DFT-r2SCAN predicts that Al4GeO8 in P2_1/c has a net moment of 0.00 μB/atom.

DFT-r2SCAN predicts that YPt5In2 in I4/mmm has a net moment of 0.00 μB/atom.

DFT-PBEsol predicts that Fe3NiSi4 in R3 has a net moment of 0.25 μB/atom.

r2SCAN+rVV10 gives BaIr2B2 in I4/mmm a net moment of 0.00 μB/atom.

DFT-r2SCAN gives WIrPt2 in I-4m2 a net moment of 0.00 μB/atom.

r2SCAN+rVV10 predicts that Hg3CdZn4Se8 in P-4 has a net moment of 0.00 μB/atom.

r2SCAN+rVV10 gives Ba4Be3SiO6N2 in Pmna a net moment of 0.00 μB/atom.

DFT-PBEsol predicts that Sc4As3Se in P-6m2 has a net moment of 0.00 μB/atom.

DFT-r2SCAN gives ScRhO3 in R-3 a net moment of 0.00 μB/atom.

r2SCAN+rVV10 gives Li2Hf4Te9 in P321 a net moment of 0.00 μB/atom.

r2SCAN+rVV10 gives actinium mononitride in Fm-3m a net moment of 0.00 μB/atom.

DFT-r2SCAN gives NaCaBiMoO6 in Pna2_1 a net moment of 0.00 μB/atom.

DFT-r2SCAN gives Cs3Bi7O9Te3 in P6_3 a net moment of 0.00 μB/atom.

DFT-r2SCAN predicts that Nb6W5Pd in P4/mmm has a net moment of 0.00 μB/atom.

DFT-r2SCAN predicts that zirconium monotelluride in R-3m has a net moment of 0.04 μB/atom.

DFT-r2SCAN gives PdPbBi in F-43m a net moment of 0.00 μB/atom.

r2SCAN+rVV10 gives Tm16BiTe26 in C2/m (remark: 4f moments left out) a net moment of 0.00 μB/atom.

DFT-r2SCAN predicts that NaMg6AlGe3O13(OH)F in P-1 has a net moment of 0.00 μB/atom.

DFT-r2SCAN predicts that Mg3SnN in Pm-3m has a net moment of 0.00 μB/atom.

DFT-r2SCAN gives Cs2LuYSi2S8 in P1 a net moment of 0.00 μB/atom.

DFT-r2SCAN gives HfTi2AlN in Cmcm a net moment of 0.00 μB/atom.

DFT-r2SCAN predicts that Li13Ag3Co16C64O64 in R3m has a net moment of 0.00 μB/atom.

DFT-r2SCAN gives B96CO15 in R3m a net moment of 0.00 μB/atom.

DFT-r2SCAN gives Sm2RhSi in Amm2 (remark: 4f moments left out) a net moment of 0.00 μB/atom.